[PBEsol, with HSE06's band energies] HgBaO2 in R-3m: relative contribution of acoustic phonons to the resistivity for conduction electrons, to the nearest 5 per cent = 5 %, τm (electrons) = 7 fs, electron mobility μe along the most favorable axis, from full electron–phonon matrix elements = 17 cm²/(V s), abs(S) at ne = 10¹⁸ cm⁻³ (same model) = 560 μV K⁻¹, HSE06 electron DOS effective mass = 2.33 m_0, in-plane (basal) mobility of electrons in a uniaxial crystal = 17 cm²/(V s)
[r²SCAN] RhZrScSi2 in C2/m: enthalpy of formation = -1.08 eV per atom
[r²SCAN] GaAgSiO4 in R3c: D_calc = 3.43 g/cc, ΔE vs. competing phases = 101 meV per atom, atomisation energy per atom = 5.11 eV per atom
[HSE06] GeV3O9 in P4212, temperature: 300: Γ_4ph/Γ_total of heat-carrying modes (300 K, BTE, HSE06) = 15.6 %, HSE06 BTE mean free path Λ50 at 50% thermal conductivity accumulation at room temperature = 22.5 nm, ΔκL/κL from natural to isotopically pure composition (HSE06, 300 K) = 0.61 %
[r²SCAN] beta-Mg3As2 in P-3m1: lattice contribution to the thermal conductivity along a at room temperature (Boltzmann transport, r2SCAN functional) = 1.89 W m⁻¹ K⁻¹, κph(300 K) parallel to b from the Peierls–Boltzmann equation at the r²SCAN level = 1.89 W m⁻¹ K⁻¹, lattice thermal conductivity along the c axis at room temperature (BTE, r2SCAN) = 2.12 W m⁻¹ K⁻¹, Λ at κ_cum/κL = 0.5 (r2SCAN phonon BTE, 300 K) = 8.9 nm, average lattice thermal conductivity κL at room temperature without isotope scattering (Boltzmann transport equation, r2SCAN) = 1.99 W m⁻¹ K⁻¹, four-phonon contribution to the total scattering rate of heat-carrying phonons at room temperature (BTE, r2SCAN) = 15.3 %
[r²SCAN+rVV10] ZnCsI3(010) in Cmc21: E_surf = 0.13 J m-2
[vdW-DF-cx] Sn2CaAs2 in R-3m: mean atomic volume = 25.8 Å³/atom
[r²SCAN] Rh5Mg2SiB2 in P4/mbm: D_calc = 8.23 g/cc, ΔE vs. competing phases = -101 meV per atom, atomisation energy per atom = 5.52 eV per atom, Fermi-level density of states = 0.18 per eV per atom